Simulation summary

With phonons alone in PBEsol, at 300 K, we obtain for CuHfSiAs (P4/nmm) an electron mean free path λ (300 K) of 18.3 nm.
Calculations on CsCl-type OsHf with phonons alone in PBEsol, at 300 K yield an electron mean free path λ (300 K) of 72.0 nm.
Calculations on Co<sub>2</sub>ScB<sub>2</sub> (I4/mmm) with phonons alone in PBEsol, at 300 K yield an electron mean free path λ (300 K) of 10.8 nm.
Calculations on MgAl2 (I4/mmm) with phonons alone in PBEsol, at 300 K yield an electron mean free path λ (300 K) of 15.2 nm.
With phonons alone in PBEsol, at 300 K, we obtain for Re<sub>4</sub>WN (P3m1) an electron mean free path λ (300 K) of 3.7 nm.
Calculations on inverse perovskite SnLa<sub>3</sub>N with phonons alone in PBEsol, at 300 K yield an electron mean free path λ (300 K) of 4.0 nm.
Calculations on CdPtCa (P-62m) with phonons alone in PBEsol, at 300 K yield an electron mean free path λ (300 K) of 18.2 nm.
Calculations on MoV<sub>3</sub>P<sub>4</sub> (P-6m2) with phonons alone in PBEsol, at 300 K yield an electron mean free path λ (300 K) of 9.2 nm.
Calculations on LaRh2B2 (I4/mmm) with phonons alone in PBEsol, at 300 K yield an electron mean free path λ (300 K) of 9.2 nm.
With phonons alone in PBEsol, at 300 K, we obtain for Os<sub>2</sub>LaSrN<sub>4</sub> (I4/mmm) an electron mean free path λ (300 K) of 14.4 nm.
Calculations on KLi2Pd3 (P6/mmm) with phonons alone in PBEsol, at 300 K yield an electron mean free path λ (300 K) of 34.7 nm.
Calculations on Ga<sub>2</sub>Zn<sub>2</sub>La (I4/mmm) with phonons alone in PBEsol, at 300 K yield an electron mean free path λ (300 K) of 13.0 nm.
With phonons alone in r2SCAN, at 300 K, we obtain for B2 OsTi (Pm-3m) an electron mean free path λ (300 K) of 61.3 nm.
Calculations on Cu<sub>2</sub>LuGe<sub>2</sub> (I4/mmm) with phonons alone in PBEsol, at 300 K yield an electron mean free path λ (300 K) of 15.9 nm.
Calculations on Sn<sub>4</sub>TlBa (P6/mmm) with phonons alone in PBEsol, at 300 K yield an electron mean free path λ (300 K) of 5.7 nm.
Calculations on lanthanum nickel dicarbide (Amm2) with phonons alone in PBEsol, at 300 K yield an electron mean free path λ (300 K) of 2.5 nm.
With phonons alone in PBEsol, at 300 K, we obtain for Zn<sub>2</sub>BaGeSi (I4mm) an electron mean free path λ (300 K) of 10.9 nm.
With phonons alone in PBEsol, at 300 K, we obtain for HfGeSe (P4/nmm) an electron mean free path λ (300 K) of 20.4 nm.
With phonons alone in PBEsol, at 300 K, we obtain for InHf<sub>4</sub>C<sub>2</sub>S (P-6m2) an electron mean free path λ (300 K) of 16.2 nm.
With phonons alone in PBEsol, at 300 K, we obtain for LaCoC2 (Amm2) an electron mean free path λ (300 K) of 4.7 nm.
Calculations on ZnZr<sub>2</sub> (I4/mmm) with phonons alone in r2SCAN, at 300 K yield an electron mean free path λ (300 K) of 2.5 nm.
Calculations on Sc<sub>2</sub>GeTe (P-6m2) with phonons alone in r2SCAN, at 300 K yield an electron mean free path λ (300 K) of 17.0 nm.
With phonons alone in PBEsol, at 300 K, we obtain for AlLa<sub>3</sub> (Pm-3m) an electron mean free path λ (300 K) of 1.5 nm.
Calculations on La2ThAl (Cmcm) with phonons alone in PBEsol, at 300 K yield an electron mean free path λ (300 K) of 1.2 nm.